DFT results

[PBEsol+DMFT] AlB2-type TiB2 (space group P6/mmm): maximum long-time d-shell magnetic moment in the paramagnetic phase = 0.055 μ_B, maximum instantaneous local moment of a d shell = 1.551 μ_B, quasiparticle mass enhancement = 1.084
[PBEsol+DMFT] NbMo2Si6 (space group C222): maximum long-time d-shell magnetic moment in the paramagnetic phase = 0.091 μ_B, maximum instantaneous local moment of a d shell = 1.700 μ_B, quasiparticle mass enhancement = 1.082
[PBEsol+DMFT] Rb2VI3F (space group Immm), same cell size and shape as K2VI3F: maximum long-time d-shell magnetic moment in the paramagnetic phase = 2.988 μ_B, maximum instantaneous local moment of a d shell = 3.044 μ_B
[PBEsol+DMFT] Zr2TiHfN4 (space group P3m1): maximum long-time d-shell magnetic moment in the paramagnetic phase = 0.056 μ_B, maximum instantaneous local moment of a d shell = 1.394 μ_B, quasiparticle mass enhancement = 1.042
[PBEsol+DMFT] Pd2AgAs (space group Fm-3m), on the lattice of Pd2AgSb: maximum long-time d-shell magnetic moment in the paramagnetic phase = 0.013 μ_B, maximum instantaneous local moment of a d shell = 0.702 μ_B, quasiparticle mass enhancement = 1.035
[PBEsol+DMFT] Mo3P (space group Pm-3n): maximum long-time d-shell magnetic moment in the paramagnetic phase = 0.023 μ_B, maximum instantaneous local moment of a d shell = 1.743 μ_B, quasiparticle mass enhancement = 1.090
[PBEsol+DMFT] ordered Ti0.5Hf0.5S0.5Se1.5 (space group P3m1), at 1.5 GPa: maximum long-time d-shell magnetic moment in the paramagnetic phase = 0.054 μ_B, maximum instantaneous local moment of a d shell = 1.457 μ_B, quasiparticle mass enhancement = 1.085
[PBEsol+DMFT] V2Ni2PtPd (space group Pmm2): maximum long-time d-shell magnetic moment in the paramagnetic phase = 0.377 μ_B, maximum instantaneous local moment of a d shell = 1.968 μ_B, quasiparticle mass enhancement = 1.426
[PBEsol+DMFT] FeAl (space group Imma), +3% biaxial strain in the (001) plane, other dimensions held: maximum long-time d-shell magnetic moment in the paramagnetic phase = 1.432 μ_B, maximum instantaneous local moment of a d shell = 2.130 μ_B, quasiparticle mass enhancement = 3.849
[PBEsol+DMFT] LuRhAu2 (space group P4/mmm), same cell size and shape as ScRhAu2: maximum long-time d-shell magnetic moment in the paramagnetic phase = 0.000 μ_B, maximum instantaneous local moment of a d shell = 1.132 μ_B, quasiparticle mass enhancement = 1.011
[PBEsol+DMFT] Ta2Ru (space group I4/mmm): maximum long-time d-shell magnetic moment in the paramagnetic phase = 0.158 μ_B, maximum instantaneous local moment of a d shell = 1.517 μ_B, quasiparticle mass enhancement = 1.128
[PBEsol+DMFT] CaFeOTe (space group P21/m): maximum long-time d-shell magnetic moment in the paramagnetic phase = 3.766 μ_B, maximum instantaneous local moment of a d shell = 3.801 μ_B
[PBEsol+DMFT] WNi3 (space group Pm-3n): maximum long-time d-shell magnetic moment in the paramagnetic phase = 0.009 μ_B, maximum instantaneous local moment of a d shell = 1.041 μ_B, quasiparticle mass enhancement = 1.142
[PBEsol+DMFT] IrNi4 (space group I4/m): maximum long-time d-shell magnetic moment in the paramagnetic phase = 0.192 μ_B, maximum instantaneous local moment of a d shell = 1.056 μ_B, quasiparticle mass enhancement = 1.591
[PBEsol+DMFT] TiPtAl (space group P63/mmc): maximum long-time d-shell magnetic moment in the paramagnetic phase = 0.255 μ_B, maximum instantaneous local moment of a d shell = 1.621 μ_B, quasiparticle mass enhancement = 1.207
[PBEsol+DMFT] RuO2 (space group P4_2/mnm): maximum long-time d-shell magnetic moment in the paramagnetic phase = 0.676 μ_B, maximum instantaneous local moment of a d shell = 1.669 μ_B, quasiparticle mass enhancement = 1.702